Calculated properties

r2SCAN meta-GGA run on monoclinic Fe₂IrPd₂Pt₂ (C2/m) finished: 5d-projected electron count per Pt site in the occupied bands = 9.0, centroid of the occupied Pt 5d PDOS (EF = 0) = -3.50 eV
r2SCAN meta-GGA run on tetragonal Cu₁₂GaGe₃ (P4/mmm) finished: 3d-projected electron count per Cu site in the occupied bands = 9.7, centroid of the occupied Cu 3d PDOS (EF = 0) = -3.43 eV, 4s-projected electron count per Ga site in the occupied bands = 1.4, centroid of the occupied Ga 4s PDOS (EF = 0) = -7.27 eV, 4p-projected electron count per Ga site in the occupied bands = 2.8, centroid of the occupied Ga 4p PDOS (EF = 0) = -4.15 eV
r2SCAN meta-GGA run on orthorhombic BaH₂P₂O₆·2H₂O (C222₁) finished: 2p-projected electron count per O site in the occupied bands = 5.0, O 2p-band center vs. VBM (occupied states) = -3.27 eV
r2SCAN meta-GGA run on orthorhombic Sc₂ZrAu₄Zn₂ (Amm2) finished: 3d-projected electron count per Sc site in the occupied bands = 1.9, centroid of the occupied Sc 3d PDOS (EF = 0) = -2.23 eV, 4d-projected electron count per Zr site in the occupied bands = 3.3, centroid of the occupied Zr 4d PDOS (EF = 0) = -2.38 eV, 5d-projected electron count per Au site in the occupied bands = 9.6, centroid of the occupied Au 5d PDOS (EF = 0) = -5.22 eV
r2SCAN+rVV10 run on In3Sn3Se8 (R-3m) finished: 5s-projected electron count per In site in the occupied bands = 1.0, centroid of the occupied In 5s PDOS (EF = 0) = -6.66 eV, 5p-projected electron count per In site in the occupied bands = 1.6, 5s-projected electron count per Sn site in the occupied bands = 1.8, centroid of the occupied Sn 5s PDOS (EF = 0) = -5.94 eV, 5p-projected electron count per Sn site in the occupied bands = 1.8
r2SCAN meta-GGA run on monoclinic MnPd₆Ag₃ (P2₁/m) finished: 3d-projected electron count per Mn site in the occupied bands = 5.4, centroid of the occupied Mn 3d PDOS (EF = 0) = -3.05 eV, 4d-projected electron count per Pd site in the occupied bands = 9.5, centroid of the occupied Pd 4d PDOS (EF = 0) = -2.16 eV, 4d-projected electron count per Ag site in the occupied bands = 9.8, centroid of the occupied Ag 4d PDOS (EF = 0) = -4.25 eV
r2SCAN meta-GGA run on orthorhombic Sc₂InAl₅ (Amm2) finished: 3p-projected electron count per Al site in the occupied bands = 2.2, centroid of the occupied Al 3p PDOS (EF = 0) = -3.65 eV
r2SCAN meta-GGA run on orthorhombic Pd₅Ge (Cmmm) finished: 4d-projected electron count per Pd site in the occupied bands = 9.3, centroid of the occupied Pd 4d PDOS (EF = 0) = -2.71 eV, 4s-projected electron count per Ge site in the occupied bands = 1.5, centroid of the occupied Ge 4s PDOS (EF = 0) = -9.05 eV, 4p-projected electron count per Ge site in the occupied bands = 2.5, centroid of the occupied Ge 4p PDOS (EF = 0) = -4.49 eV
r2SCAN meta-GGA run on monoclinic KTl₂InF₆ (P2₁/c) finished: 3p-projected electron count per K site in the occupied bands = 6.0, K 3p-band center vs. VBM (occupied states) = -10.39 eV, 6s-projected electron count per Tl site in the occupied bands = 1.8, Tl 6s-band center vs. VBM (occupied states) = -1.84 eV, 6p-projected electron count per Tl site in the occupied bands = 0.4, Tl 6p-band center vs. VBM (occupied states) = -2.38 eV
r2SCAN+rVV10 run on monoclinic KPtCl₆ (C2/c) finished: 3p-projected electron count per K site in the occupied bands = 6.0, centroid of the occupied K 3p PDOS (EF = 0) = -11.55 eV, 5d-projected electron count per Pt site in the occupied bands = 7.9, centroid of the occupied Pt 5d PDOS (EF = 0) = -3.90 eV, 3p-projected electron count per Cl site in the occupied bands = 5.3, centroid of the occupied Cl 3p PDOS (EF = 0) = -1.91 eV
r2SCAN meta-GGA run on SrNi6Al12 (R-3m) finished: 3d-projected electron count per Ni site in the occupied bands = 8.9, centroid of the occupied Ni 3d PDOS (EF = 0) = -2.76 eV, 3p-projected electron count per Al site in the occupied bands = 2.3, centroid of the occupied Al 3p PDOS (EF = 0) = -4.05 eV
r2SCAN+U run on garnet-type Mn₃Cr₂Ge₃O₁₂ finished: 4p-projected electron count per Ge site in the occupied bands = 1.0, Ge 4p-band center vs. VBM (occupied states) = -5.47 eV, 2p-projected electron count per O site in the occupied bands = 5.1, O 2p-band center vs. VBM (occupied states) = -3.89 eV